| compound | space group | functional | remark | RPBE energy of H2O fragments coadsorbed on neighboring sites [eV] |
|---|---|---|---|---|
| Ta2RuAu(001) surface | P4/nmm | RPBE | on (001), next to Au | 1.30 |